alpha-quartz SiO<sub>2</sub> (space group P3<sub>2</sub>21), complex formed by interstitial H and an As substitutional on Si, net spin 0 μB at charge +2 and 1 μB at charge +1 by DFT-r2SCAN (remark: it has rearranged away from the named sites; one charge is never the lowest (negative U); the pair isn't bound at some charges) -> configuration-coordinate difference ΔQ between the q = +2 and q = +1 equilibrium geometries 5.56 amu^½ Å, max. atomic displacement, +2/+1 0.80 Å
clean Ru(0001) surface, reaction MoO2Cl2 → MoO2Cl* + Cl* at a full inhibitor layer of acetic acid (bound by AcOH → C2H3O2* + ½ H2; 7.6 per nm²), 1.57 nm² cell, gas at 10 Pa by transition-state theory on optB88-vdW//r2SCAN+rVV10 (remark: not checked against measurements; the inhibitors move aside, over an unknown barrier; with estimated vibrations) -> log10 of the reverse rate constant in s⁻¹ at 400 °C 8.0
reaction C2* → 2 C* on Al-terminated γ-TiAl(110) by RPBE//rev-vdW-DF2 (remark: not checked against measurements) -> reaction energy with each species adsorbed separately -0.31 eV
3C-SiC (space group F-43m), N on C's site next to a vacancy of Si, 3C polytype, charge 0, spin 3/2, about C3v symmetry, nucleus: Si with 4 C at 1.84 to 1.90 Å, 1.84 Å from the atom with the most spin, mean of 3 alike by PBEsol on HSE06 geometries (remark: a state with opposed spins is lower; not HSE06's ground state) -> N↑ − N↓ in the atom's Voronoi cell 0.015 electrons
Ru substituting for Al at the coincidence interface of RuAl(110) with N-terminated TiN(111), one antisite atom per 1.64 nm², matched at 13:21 surface cells, rotated by 11.3°, TiN strained by 1.7% and -1.2% by DFT-r2SCAN (remark: this method missed its lab check; an idealized interface, with no sites tried inside the TiN; the host has moments that may be an artifact) -> per-antisite change in the ideal work of separation (Rice–Wang), RuAl fracture surface, negative if embrittling 0.03 eV, change in the work of separation per unit area for an antisite atom on the RuAl fracture surface 0.00 J m⁻²
(10-10) face of β-Si<sub>3</sub>N<sub>4</sub>, initially adsorbate-free, following HF uptake of 0.8 molecules/nm², 1.32 nm² cell by r2SCAN+rVV10 (remark: a rebuilt layer, which a real surface needn't reach) -> mean net atomic charge (Bader) before modification, surface Si that gains 1 added F neighbors 3.12 e, mean atoms-in-molecules (AIM) Bader charge after the modification for surface Si having 1 added F in its coordination shell 3.27 e, starting mean length of the surviving Si–N back bonds at surface Si to which 1 added F will be bonded 1.644 Å, mean Si–N back-bond length after modification, intact back bonds of surface Si bonded to 1 added F 1.716 Å
H-decorated Σ5 (210)[001] symmetric tilt GB in face-centred cubic Rh, 1.24 solute atoms per nm² by RPBE (remark: the same calculation in r2SCAN missed its lab check) -> min. E<sub>seg</sub>, E(most stable segregation site) − E(most stable site in bulk Rh) -0.39 eV
wurtzite ZnO with S on 4.17% of the anion sites, stress-free, Zn48O46S2 cell by DFT (LDA) (remark: not checked against measurements) -> unit-cell parameter a 3.209 Å, lattice parameter c 5.190 Å
amorphous In-Ga-Zn oxide (In:Ga:Zn = 5:1:6), Zn atom (bonded to 4 O; 3.27 Å from the defect) at an O vacancy holding one H (charge -1; as H on metal; the missing O was bonded to 4 In; nearest metals In at 1.7 Å, In at 2.2 Å, In at 2.3 Å, In at 2.6 Å and In at 3.7 Å) by DFT-r2SCAN (remark: not checked against measurements; a learned potential made the glass; it may ionize in a larger cell; metals trap two of the electrons, and in HSE06 such forms are almost never as stable as charge +1; without the cell's charged background, about 0.2 eV higher per unit of positive charge; with the core hole its sign may differ) -> initial-state ΔBE(Zn 1s) vs. the Zn mean in the defect-free film 0.02 eV, initial-state zinc 1s core-electron binding energy minus that of the same atom without the defect -0.21 eV
gaseous InMe(OH), name: hydroxo(methyl)indium by B2GP-PLYP-D3(BJ)//ωB97X-D3(BJ) (remark: not checked against measurements) -> VIE 7.57 eV, IP_ad 6.65 eV, vertical electron affinity 1.28 eV, electron affinity E(optimized neutral) − E(optimized anion) 1.64 eV, vertical photodetachment energy of the anion 1.97 eV
gaseous AlBr3 by r2SCAN+rVV10 -> E<sub>dim</sub> per dimer (negative = bound) -1.28 eV
amorphous In-Ga-Zn oxide (In:Ga:Zn = 1:3:6), O atom (bonded to 1 Ga and 2 Zn; 2.96 Å from the defect) at interstitial H (charge +1; as a hydroxyl; nearest metals Zn at 2.4 Å, Zn at 2.5 Å, Zn at 2.7 Å, Ga at 2.9 Å and In at 2.9 Å) by DFT-r2SCAN (remark: not checked against measurements; a learned potential made the glass; without the cell's charged background, about 0.2 eV higher per unit of positive charge; with the core hole its sign may differ) -> initial-state ΔBE(O 1s) vs. the O mean in the defect-free film -0.24 eV, initial-state oxygen 1s core-electron binding energy minus that of the same atom without the defect 0.12 eV
gas-phase reaction Cu(dmap)2 → CuH(dmap) + CH3N(CH3)CH2C(CH3)O, dmap: 1-dimethylamino-2-propoxide by r2SCAN-D4//PBE0-D3(BJ) (remark: the same calculation in ωB97M-V missed its lab check on main-group barriers; the saddle lies below the separated products) -> single-step activation enthalpy at 298 K 133.2 kJ mol⁻¹
reaction Cu(iPr-amd)* → Cu(CH3CH(CH2)NC(CH3)NCH(CH3)CH3)* + H* on Al-terminated θ-CuAl2(001), iPr-amd: N,N'-diisopropylacetamidinate by optB88-vdW//rev-vdW-DF2 (remark: the same calculation in rev-vdW-DF2 missed its lab check) -> intrinsic activation energy of the surface step, from the adsorbed reactant 1.51 eV, transition-state energy relative to the gas-phase reactant -2.92 eV
a-InZnO (In:Zn = 2:1), O atom (bonded to 2 In and 1 Zn; to 3 In and 1 Zn without the defect; 2.64 Å from the defect) at interstitial H (charge -1; as H on metal; nearest metals In at 1.8 Å, In at 1.9 Å, Zn at 2.9 Å, In at 3.0 Å and Zn at 3.4 Å) by LAK on r2SCAN geometries (remark: such values missed their lab check; a learned potential made the glass; usually not the lowest form at this charge) -> C_Q(¹⁷O) -2.05 MHz
amorphous multicomponent oxide with In, Ga and Zn cations in a mole ratio of 1:1:2, O atom (bonded to 2 In and 1 Ga; 3.43 Å from the defect) at an O vacancy (charge +2; the missing O was bonded to 1 In, 1 Ga and 2 Zn; nearest metals Zn at 1.7 Å, In at 2.3 Å, Ga at 2.5 Å, Zn at 3.1 Å and Zn at 3.3 Å) by DFT-r2SCAN (remark: such values missed their lab check; a learned potential made the glass; includes a lasting rearrangement of the glass) -> C_Q(¹⁷O) 5.57 MHz, asymmetry parameter of the nuclear quadrupole interaction 0.57
anatase TiO<sub>2</sub>, Cu substitutional on Ti, charge +2, spin 5/2, about Cs symmetry, nucleus: O with 3 Ti at 1.91 to 2.03 Å, 3.88 Å from the atom with the most spin, mean of 2 alike by DD-PBE0 on HSE06 geometries (remark: a lower, rearranged state exists) -> isotropic hyperfine parameter a for ¹⁷O -2.17 MHz, ¹⁷O dipolar hyperfine coupling T (A∥ = a<sub>iso</sub> + 2T) -1.84 MHz, quadrupolar coupling constant χ of oxygen-17 1.38 MHz, N↑ − N↓ in the atom's Voronoi cell 0.059 electrons
H-covered Si(100)-p(2×1) with all dimers doubly occupied (one H per dimer Si), F atom (in C5H6F3O2; bonded to C; one of 3 alike) of reacted trifluoroacetylacetone (enol) (turned into C5H6F3O2 (with H from the slab, on Si)), coverage 0.85 per nm² by HSE06 ΔSCF on r2SCAN+rVV10 geometries (remark: its lab check passed, but had no case like this; other products may be lower) -> F 1s core-electron binding energy (CEBE) from the adsorbate-free substrate's vacuum level on a scale anchored to one measured line 692.27 eV
wurtzite AlN(0001) capacitor with short-circuited Pt(111) electrodes, 8 cation planes thick, fcc Pt strained to fit the film, abrupt single-domain model by PBEsol in Quantum ESPRESSO on r2SCAN+rVV10 geometries (remark: not checked against measurements; an electrode reconstructed) -> out-of-plane E-field in the film (negative if depolarizing) -0.2 MV/cm
gas-phase dissociative electron attachment e⁻ + Mo(NtBu)(NH2) → Mo(NtBu)⁻ + NH2 by B2GP-PLYP-D3(BJ)//ωB97X-D3(BJ) (remark: not checked against measurements; spin-contaminated) -> thermodynamic threshold (T = 0 K) 3.44 eV
gas-phase reaction AuCl(PH3) → AuCl + PH3 by ωB97M-V//PBE0-D3(BJ) (remark: this method missed its lab check) -> DH_298 (bond dissociation enthalpy) 219.6 kJ mol⁻¹, reaction Gibbs free energy at 298 K and 1 bar 176 kJ mol⁻¹, reaction Gibbs free energy at 500 K and 1 bar 145 kJ mol⁻¹, reaction Gibbs free energy at 700 K and 1 bar 115 kJ mol⁻¹
substitutional Cu on the Ru site in amorphous Ru<sub>46</sub>W<sub>28</sub>N<sub>26</sub>, mean over sites by DFT-r2SCAN (remark: a learned potential made the glass) -> Bader effective charge of Cu, positive for electron loss 0.13 e, Bader volume of Cu 11.1 Å³, local magnetic moment of Cu 0.0 μ_B, shortest interatomic distance from Cu 2.02 Å
isolated neutral Se–Cs atom pair, lowest electronic state found, the interaction energy over the bare nuclei's repulsion by scalar-relativistic r2SCAN (remark: not checked against measurements) -> screening function φ(0.7 Å) 0.0239, screening function φ(0.8 Å) 0.0166, screening function φ(0.9 Å) 0.0117, screening function φ(1 Å) 0.00856, screening function φ(1.1 Å) 0.00637, screening function φ(1.2 Å) 0.00478
clean Cu(111) surface, reaction C2H3O2* + H2 → AcOH + H* at a full inhibitor layer of acetic acid (bound by AcOH → C2H3O2* + ½ H2; 6.7 per nm²), 1.48 nm² cell by rev-vdW-DF2//r2SCAN+rVV10 (remark: r2SCAN+rVV10 missed its lab check on layers' densities and losses; a higher saddle may lie on the way; other bonds change too) -> transition-state energy relative to the adsorbed state 0.75 eV, transition-state energy relative to the separated reactants 0.73 eV